DFT results

## COOH adsorbed on Ru(10-15) precovered with 1.8 PhEt per nm², 1.69 nm² cell, PhEt: ethylbenzene
rev-vdW-DF2 results
remark: this method missed its lab check on clean surfaces; the clean surface's cell may differ in width
adsorption energy relative to that on the clean surface (positive = destabilized): -0.03 eV

## amorphous indium-gallium oxide (3:1 In:Ga), In atom (bonded to 6 O; 3.71 Å from the defect) at an O vacancy (charge +2; the missing O was bonded to 3 In and 1 Ga; nearest metals In at 2.2 Å, Ga at 2.2 Å, In at 2.3 Å, In at 2.5 Å and In at 3.3 Å)
LAK on r2SCAN geometries results
remark: such values missed their lab check, which had only other elements; a learned potential made the glass; the structure isn't a minimum in HSE06
¹¹⁵In C_Q: 187 MHz

## Ge(001) surface with a 2×1 surface unit cell and H termination, reaction SiHCl3(g) + H* → SiHCl2* + HCl(g) (exchange with a surface group; the molecule's Si atom gives one of its own H atoms to the leaving group, and takes the surface's) at a surface Sn atom next to Ge, 2.56 nm² cell
r2SCAN+rVV10 results
remark: not checked against measurements
activation energy referenced to an intermediate: 1.72 eV
transition state energy with respect to the isolated reactants: 1.37 eV
reverse barrier from the adsorbed products: 1.12 eV
overall reaction barrier, maximum energy rise from any state to a subsequent state, including product desorption: 1.72 eV

## tetragonal ZrO$_2$:Ge,Sn (P42/nmc, 3.12% Ge and 3.12% Sn relative to all cations), stress-free, one quasi-random Zr30GeSnO64 cell
DFT-PBEsol results
remark: the same calculation in r2SCAN+rVV10 missed its lab check
mean static dielectric constant at fixed strain: 46.1
lowest principal low-frequency permittivity at constant strain, electronic plus ionic: 20.4
intermediate principal value of the clamped static dielectric tensor: 58.1
ε$_{max}$^S (static, largest principal value): 59.9

## the gas-phase dissociative ionization e⁻ + TaO(OH)(OtBu)2 → TaO(OtBu)2 + OH⁺ + 2 e⁻
PBE0-D3(BJ)//ωB97X-D3(BJ) results
remark: not checked against measurements
0 K thermochemical limit for the reaction: 18.34 eV

## third transition state in the aqueous cleavage of the Si-Sb bond of SiH2(OH)-SbH2 (a cluster model of antimony-doped silicon) by HF2⁻ with NH4⁺, 3 further explicit waters, etchant at 1 mol/L, its parts already together, associative path; at this point: H transfer
ωB97M-V/SMD//B3LYP-D4 results
IAO charge on the central Si atom: 1.45 e
IAO-derived partial atomic charge on the Sb being displaced: -0.18 e

## a-InGaZnO$_4$ terminated by OH at an areal density of 6.9 nm⁻², band of the bend of OH bonded to Ga (the higher in wavenumber of 2 such; one mode per cell) at the reacting site before the step O-H* + O-AlCl2* → (O)2AlCl* + HCl (earlier: AlCl3 monomer binds at O-H and loses Cl as HCl), 1.2 nm² cell
r2SCAN+rVV10 results
remark: such values missed their lab check in r2SCAN+rVV10; one small patch, and a learned potential made the glass; other bonds also changed, which the equation doesn't show
wave number (harmonic): 876 1/cm
harmonic wavenumber after deuteration (H → D): 634 1/cm

## aqueous H$_2$O$_2$/HF oxidation of the edge Si(OH)F-Si bond on an H-terminated Si10 cage representing Si(100), 3 further explicit waters, etchant at 1 mol/L, its parts already together, multistep oxidation
LC-ωPBE-D3(BJ)/SMD//B3LYP-D4 results
remark: this method missed its lab check
ΔG of the reactant complex vs. separated reactants (25 °C): 25.1 kJ mol⁻¹
ΔG‡(TS1) vs. separated reactants (Si–O formation + H transfer, 25 °C): 52.0 kJ mol⁻¹
G(adduct intermediate) − G(separated reactants) at 25 °C: 44.8 kJ mol⁻¹
Gibbs free energy of TS2 (Si–O formation, Si–Si and O–O cleavage, H transfer) relative to the separated reactants at 25 °C: 75.4 kJ mol⁻¹
free energy of the product complex with respect to the isolated reactants at 25 °C: -498.2 kJ mol⁻¹

## aqueous [MnI(H2O)5]⁺, octahedral, sextet
B3LYP-D4/C-PCM with no outer waters results
bond distance d(O–H) for the H with the most positive atomic charge: 0.971 Å
ZPE: 315.4 kJ mol⁻¹
CN of Mn: 6

## missing O atom near the interface of amorphous La$_2$O$_3$ with amorphous HfO$_2$, 3.5 Å into the amorphous La2O3 from interface 1, at a site bonded to 4 La
hybrid DFT (HSE06) results
remark: one site in one model; a metastable level; the glass itself may hold the carrier; includes a wider rearrangement of the stack; not converged with the cell's size; this method missed its lab check; includes rebonding
vertical trap level E$_T$ − E$_V$(a-La$_2$O$_3$) for charge +1 → 0: 4.80 eV
relaxation energy after the vertical transition from charge +1 to 0: 0.85 eV
vertical trap level E$_T$ − E$_V$(a-La$_2$O$_3$) for charge 0 → +1: 3.21 eV
relaxation energy after the vertical transition from charge 0 to +1: 0.74 eV
mass-weighted distortion ΔQ (+1/0): 4.0 amu^½ Å

## aqueous reaction of [In(OH)$_3$-NH$_2$]⁻, a cluster representing InN in basic solution, with HF$_2$⁻ to cleave the In-N bond, 3 further explicit waters, etchant at 1 mol/L, a path on which the metal first binds the new group
PBE0-D3(BJ)/SMD//B3LYP-D4 results
remark: this method missed its lab check; the change with temperature is unreliable; continuum solvation is poor at so high a charge; another path, with a much lower barrier, may be taken instead; the metal has fewer neighbors than in many solids, so may react far more easily than its film; the metal may hold too few waters; ωB97M-V's barriers on metals are below measured ones
per-bond log10 TST rate (rate in s⁻¹) for 1 M etchant at T = 80 °C: 7.6

## OH-functionalized 4H-SiC(0001) with one group per top-layer Si atom, band of the O-H stretch of weakly hydrogen-bonded OH bonded to Mo and Si (2 modes per cell) at the reacting site after the step O-H* + MoO2Cl2 → O-MoO2Cl* + HCl, 1.0 nm² cell
r2SCAN+rVV10 results
remark: an idealized termination; the product may have lower forms
lowest harmonic normal-mode frequency within the band: 3574 1/cm
position of the band's highest-lying mode in the harmonic approximation: 3604 1/cm